DFT results

Task: estimate the r²SCAN+U shifted to the HSE06 gap result for CrAsO4 (Cmcm).
Answer: direct optical absorption onset E_onset at 1 μm⁻¹ 4.35 eV, calculated absorption onset energy minus bandgap 0.39 eV, direct optical absorption onset E_onset at 10 μm⁻¹ 5.62 eV, direct-transition absorption coefficient α(589 nm) 0.00 per μm and photovoltaic efficiency limit of a 0.5 μm film from direct optical transitions 0.0 %

Q: What does r²SCAN+rVV10 shifted to the HSE06 gap give for C₁₀H₁₈O₃ (No. 2)?
A: The direct optical absorption onset E_onset at 1 μm⁻¹ is 7.11 eV, the calculated absorption onset energy minus bandgap is 0.36 eV, the direct optical absorption onset E_onset at 10 μm⁻¹ is 7.98 eV, the direct-transition absorption coefficient α(589 nm) is 0.00 per μm and the photovoltaic efficiency limit of a 0.5 μm film from direct optical transitions is 0.0 %.

Q: What does r²SCAN shifted to the HSE06 gap give for Sr₂P₂TeO₉ (No. 2)?
A: The direct optical absorption onset E_onset at 1 μm⁻¹ is 5.28 eV, the calculated absorption onset energy minus bandgap is 0.19 eV, the direct optical absorption onset E_onset at 10 μm⁻¹ is 6.05 eV, the direct-transition absorption coefficient α(589 nm) is 0.00 per μm and the photovoltaic efficiency limit of a 0.5 μm film from direct optical transitions is 0.0 %.

Q: What does r²SCAN+U shifted to the HSE06 gap give for LaYCo2O6 (Pmc21)?
A: The direct optical absorption onset E_onset at 1 μm⁻¹ is 3.05 eV, the calculated absorption onset energy minus bandgap is 0.06 eV, the direct optical absorption onset E_onset at 10 μm⁻¹ is 3.23 eV, the direct-transition absorption coefficient α(589 nm) is 0.00 per μm and the photovoltaic efficiency limit of a 0.5 μm film from direct optical transitions is 4.1 %.

Task: estimate the r²SCAN shifted to the HSE06 gap result for BaCaCuF6 (Imma).
Answer: direct optical absorption onset E_onset at 1 μm⁻¹ 4.79 eV, calculated absorption onset energy minus bandgap 0.06 eV, direct optical absorption onset E_onset at 10 μm⁻¹ 6.14 eV, direct-transition absorption coefficient α(589 nm) 0.00 per μm and photovoltaic efficiency limit of a 0.5 μm film from direct optical transitions 0.0 %

Q: What does r²SCAN shifted to the HSE06 gap give for Gd₃IO₈ (No. 63)?
A: The direct optical absorption onset E_onset at 1 μm⁻¹ is 4.66 eV, the calculated absorption onset energy minus bandgap is 0.57 eV, the direct optical absorption onset E_onset at 10 μm⁻¹ is 5.54 eV, the direct-transition absorption coefficient α(589 nm) is 0.00 per μm and the photovoltaic efficiency limit of a 0.5 μm film from direct optical transitions is 0.0 %.

Task: estimate the r²SCAN shifted to the HSE06 gap result for lithium scandium neptunium fluoride (Li₂ScNpF₈) (No. 5).
Answer: direct optical absorption onset E_onset at 1 μm⁻¹ 3.57 eV, calculated absorption onset energy minus bandgap 0.03 eV, direct optical absorption onset E_onset at 10 μm⁻¹ 5.86 eV, direct-transition absorption coefficient α(589 nm) 0.00 per μm and photovoltaic efficiency limit of a 0.5 μm film from direct optical transitions 0.8 %

Q: What does r²SCAN+rVV10 shifted to the HSE06 gap give for sodium thulium bismuth selenide (Na₃Tm₂BiSe₆) (No. 12) (remark: 4f levels left out)?
A: The direct optical absorption onset E_onset at 1 μm⁻¹ is 3.53 eV, the calculated absorption onset energy minus bandgap is 0.27 eV, the direct optical absorption onset E_onset at 10 μm⁻¹ is 3.59 eV, the direct-transition absorption coefficient α(589 nm) is 0.00 per μm and the photovoltaic efficiency limit of a 0.5 μm film from direct optical transitions is 1.1 %.

Task: estimate the r²SCAN+U shifted to the HSE06 gap result for KCo3Fe(PO4)3 (Pnnm).
Answer: direct optical absorption onset E_onset at 1 μm⁻¹ 3.25 eV, calculated absorption onset energy minus bandgap 0.07 eV, direct optical absorption onset E_onset at 10 μm⁻¹ 6.36 eV, direct-transition absorption coefficient α(589 nm) 0.00 per μm and photovoltaic efficiency limit of a 0.5 μm film from direct optical transitions 0.7 %

Q: What does r²SCAN+rVV10 shifted to the HSE06 gap give for C₁₄H₁₄O₂Se (No. 2)?
A: The direct optical absorption onset E_onset at 1 μm⁻¹ is 3.60 eV, the calculated absorption onset energy minus bandgap is 0.06 eV, the direct optical absorption onset E_onset at 10 μm⁻¹ is 3.73 eV, the direct-transition absorption coefficient α(589 nm) is 0.00 per μm and the photovoltaic efficiency limit of a 0.5 μm film from direct optical transitions is 0.9 %.

Task: estimate the r²SCAN shifted to the HSE06 gap result for CaSi(PO4)2 (P-3).
Answer: direct optical absorption onset E_onset at 1 μm⁻¹ 8.36 eV, calculated absorption onset energy minus bandgap 0.46 eV, direct optical absorption onset E_onset at 10 μm⁻¹ 8.63 eV, direct-transition absorption coefficient α(589 nm) 0.00 per μm and photovoltaic efficiency limit of a 0.5 μm film from direct optical transitions 0.0 %

Q: What does r²SCAN+rVV10 shifted to the HSE06 gap give for cesium calcium neodymium bromide (CsCaNdBr₆) (No. 163) (remark: 4f levels left out)?
A: The direct optical absorption onset E_onset at 1 μm⁻¹ is 5.70 eV, the calculated absorption onset energy minus bandgap is 0.01 eV, the direct optical absorption onset E_onset at 10 μm⁻¹ is 5.77 eV, the direct-transition absorption coefficient α(589 nm) is 0.00 per μm and the photovoltaic efficiency limit of a 0.5 μm film from direct optical transitions is 0.0 %.

Q: What does r²SCAN+rVV10 shifted to the HSE06 gap give for NpSbBr₆ (No. 5)?
A: The direct optical absorption onset E_onset at 1 μm⁻¹ is 3.50 eV, the calculated absorption onset energy minus bandgap is 0.32 eV, the direct optical absorption onset E_onset at 10 μm⁻¹ is 3.99 eV, the direct-transition absorption coefficient α(589 nm) is 0.00 per μm and the photovoltaic efficiency limit of a 0.5 μm film from direct optical transitions is 1.3 %.

Task: estimate the r²SCAN shifted to the HSE06 gap result for K3TcO5 (P3121).
Answer: direct optical absorption onset E_onset at 1 μm⁻¹ 3.42 eV, calculated absorption onset energy minus bandgap 0.04 eV, direct optical absorption onset E_onset at 10 μm⁻¹ 3.57 eV, direct-transition absorption coefficient α(589 nm) 0.00 per μm and photovoltaic efficiency limit of a 0.5 μm film from direct optical transitions 1.6 %

Task: estimate the r²SCAN+rVV10 shifted to the HSE06 gap result for Fr2PdH4 (P42/mnm).
Answer: direct optical absorption onset E_onset at 1 μm⁻¹ 4.46 eV, calculated absorption onset energy minus bandgap 0.22 eV, direct optical absorption onset E_onset at 10 μm⁻¹ 4.55 eV, direct-transition absorption coefficient α(589 nm) 0.00 per μm and photovoltaic efficiency limit of a 0.5 μm film from direct optical transitions 0.0 %

Task: estimate the r²SCAN+rVV10 shifted to the HSE06 gap result for C₁₂H₂₂N₄O₂ (No. 43).
Answer: direct optical absorption onset E_onset at 1 μm⁻¹ 4.11 eV, calculated absorption onset energy minus bandgap 0.10 eV, direct optical absorption onset E_onset at 10 μm⁻¹ 4.25 eV, direct-transition absorption coefficient α(589 nm) 0.00 per μm and photovoltaic efficiency limit of a 0.5 μm film from direct optical transitions 0.0 %

Q: What does r²SCAN+rVV10 shifted to the HSE06 gap give for indium protactinium bromide (In₃PaBr₇) (No. 8)?
A: The direct optical absorption onset E_onset at 1 μm⁻¹ is 3.81 eV, the calculated absorption onset energy minus bandgap is 0.93 eV, the direct optical absorption onset E_onset at 10 μm⁻¹ is 3.96 eV, the direct-transition absorption coefficient α(589 nm) is 0.00 per μm and the photovoltaic efficiency limit of a 0.5 μm film from direct optical transitions is 1.8 %.

Q: What does r²SCAN+U shifted to the HSE06 gap give for V2O3F3 (P1)?
A: The direct optical absorption onset E_onset at 1 μm⁻¹ is 2.97 eV, the calculated absorption onset energy minus bandgap is 0.02 eV, the direct optical absorption onset E_onset at 10 μm⁻¹ is 3.06 eV, the direct-transition absorption coefficient α(589 nm) is 0.00 per μm and the photovoltaic efficiency limit of a 0.5 μm film from direct optical transitions is 4.9 %.

Task: estimate the r²SCAN+U shifted to the HSE06 gap result for La₂NiGeO₆ (No. 14).
Answer: direct optical absorption onset E_onset at 1 μm⁻¹ 5.17 eV, calculated absorption onset energy minus bandgap 0.41 eV, direct optical absorption onset E_onset at 10 μm⁻¹ 5.77 eV, direct-transition absorption coefficient α(589 nm) 0.00 per μm and photovoltaic efficiency limit of a 0.5 μm film from direct optical transitions 0.0 %

Q: What does r²SCAN+rVV10 shifted to the HSE06 gap give for Pu₂H₂Br₃Cl (No. 156)?
A: The direct optical absorption onset E_onset at 1 μm⁻¹ is 3.16 eV, the calculated absorption onset energy minus bandgap is 0.16 eV, the direct optical absorption onset E_onset at 10 μm⁻¹ is 3.22 eV, the direct-transition absorption coefficient α(589 nm) is 0.00 per μm and the photovoltaic efficiency limit of a 0.5 μm film from direct optical transitions is 2.7 %.

Q: What does r²SCAN+rVV10 shifted to the HSE06 gap give for C₆H₆NO₅P (No. 43)?
A: The direct optical absorption onset E_onset at 1 μm⁻¹ is 4.74 eV, the calculated absorption onset energy minus bandgap is 0.03 eV, the direct optical absorption onset E_onset at 10 μm⁻¹ is 4.98 eV, the direct-transition absorption coefficient α(589 nm) is 0.00 per μm and the photovoltaic efficiency limit of a 0.5 μm film from direct optical transitions is 0.0 %.

Q: What does r²SCAN shifted to the HSE06 gap give for CsH2PO3Se (Cm)?
A: The direct optical absorption onset E_onset at 1 μm⁻¹ is 5.16 eV, the calculated absorption onset energy minus bandgap is 0.09 eV, the direct optical absorption onset E_onset at 10 μm⁻¹ is 6.03 eV, the direct-transition absorption coefficient α(589 nm) is 0.00 per μm and the photovoltaic efficiency limit of a 0.5 μm film from direct optical transitions is 0.0 %.

Q: What does r²SCAN shifted to the HSE06 gap give for Ga₃BN₄ (No. 8)?
A: The direct optical absorption onset E_onset at 1 μm⁻¹ is 3.72 eV, the calculated absorption onset energy minus bandgap is 0.08 eV, the direct optical absorption onset E_onset at 10 μm⁻¹ is 4.79 eV, the direct-transition absorption coefficient α(589 nm) is 0.00 per μm and the photovoltaic efficiency limit of a 0.5 μm film from direct optical transitions is 0.5 %.

Task: estimate the r²SCAN+rVV10 shifted to the HSE06 gap result for KCrO₃(IO₃) (No. 14).
Answer: direct optical absorption onset E_onset at 1 μm⁻¹ 4.17 eV, calculated absorption onset energy minus bandgap 0.03 eV, direct optical absorption onset E_onset at 10 μm⁻¹ 4.26 eV, direct-transition absorption coefficient α(589 nm) 0.00 per μm and photovoltaic efficiency limit of a 0.5 μm film from direct optical transitions 0.0 %